DFT results

Compound; Case; Method; Remark; Result
the sixth transition state in the aqueous cleavage of the Si-N bond of Si(NH2)3-N(SiH3)2 (a cluster model of silicon nitride) by HF with acetic acid; "3 further explicit waters, etchant at 1 mol/L, its parts already together, associative path; at this point: Si-N breaks"; B3LYP-D4/C-PCM; -; "Si-N bond distance (bond to the leaving group) 2.474 Å; magnitude of the imaginary wavenumber 102 cm⁻¹"
bare Cu(111); S atom (bonded to 2 H, and to Cu of the surface) of intact adsorbed H2S, coverage 1.14 per nm²; r2SCAN ΔSCF on r2SCAN+rVV10 geometries; -; S 2p3/2 BE (vs. E_F, one-point calibration to experiment) 164.03 eV
reduced-density amorphous InGaZnO4 (ρ = 5.53 g cm⁻³); "Zn atom (neighbours O at 1.99, 2.00, 2.09, 2.11 and 2.11 Å; nearest metal Zn at 3.01 Å; 6.3 Å from the defect) at an O vacancy (charge +1; the missing O was bonded to 3 In and 1 Ga; nearest metals Ga at 2.2 Å, In at 2.3 Å, In at 2.4 Å, In at 2.8 Å and In at 3.0 Å)"; LAK on r2SCAN geometries; "not checked against measurements; a learned potential made the glass; the isotropic part lacks core polarization; this form is never the stable one in HSE06"; "isotropic ⁶⁷Zn hyperfine coupling constant 8.5 MHz; ⁶⁷Zn hyperfine coupling A_xx (smallest-magnitude principal value) 5.9 MHz; principal value of A(⁶⁷Zn) with the second-largest magnitude 8.2 MHz; largest-magnitude principal value of the ⁶⁷Zn hyperfine tensor 11.5 MHz"
amorphous multicomponent oxide with In, Ga and Zn cations in a mole ratio of 2:2:1; "O atom (bonded to 1 In, 1 Ga and 2 Zn; 3.76 Å from the defect) at interstitial H (charge +1; as a hydroxyl; nearest metals In at 2.6 Å, In at 2.8 Å, In at 2.9 Å, In at 3.0 Å and Ga at 3.1 Å)"; r2SCAN meta-GGA; "such values missed their lab check; a learned potential made the glass"; "nuclear quadrupole coupling constant C_Q of ¹⁷O 2.33 MHz; electric field gradient asymmetry parameter 0.83"
O_S point defect in unsupported puckered 2D SnS; -; HSE06 hybrid DFT; "the defect holds the carrier little better than the perfect sheet does; an unsure charge correction; such values missed their lab check"; "E(0/+2) - E_VBM 0.00 eV; E_CBM - E(0/+2) 2.24 eV; defect level ε(+2/0) with respect to the vacuum level -5.21 eV"
one He atom on free-standing monolayer 1H-WSe2 with two Se vacancies, one in each face and as close as they can be; -; RPBE-D3(0) on r2SCAN+rVV10 geometries; r2SCAN+rVV10 missed its lab check on the few such cases measured; physical adsorption energy (negative = energetically favorable) -0.045 eV
N dopant at the O site of amorphous In-Ga-O with cation ratio In:Ga = 1:1; on a threefold-coordinated O site with In neighbors at 2.05, 2.06 and 2.09 Å in the pristine host; HSE06 (relaxed in HSE06); "a learned potential made the glass; not checked against measurements, and a related check on crystals missed; one site in one model"; "ΔE for filling V_O with ½N2 (q = 0 → -1, E_F = E_CBM, negative if favorable) 1.15 eV; ΔE for filling V_O with ½N2 (q = +2 → -1, E_F = E_CBM, negative if favorable) -0.12 eV"
[SbF5]²⁻ dianion in the aqueous phase; spin singlet, distorted square-pyramidal coordination; ωB97M-V/SMD//B3LYP-D4 with no outer waters; -; "Sb charge in Knizia's intrinsic atomic orbital scheme 1.70 e; average IAO charge per F ligand -0.74 e"